Simulation summary

r²SCAN+rVV10 gives tricarbonyl(trimethylenemethane)ruthenium adsorbed on W(110), with half a layer of O in threefold hollows (2×1) (1.13 nm² cell) (remark: a bond of the adsorbed molecule is much longer than in the gas; a lower, reacted state exists) a shortest adsorbate–surface C–W distance (C of the adsorbate, W of the surface) of 2.18 Å, a shortest adsorbate–surface O–W distance (O of the adsorbate, W of the surface) of 2.10 Å, a shortest adsorbate–surface Ru–W distance (Ru of the adsorbate, W of the surface) of 3.07 Å, a maximum C-O bond strain in the molecule on adsorption of 21 % and a net QTAIM (Bader) charge of the adsorbed species of -1.36 e.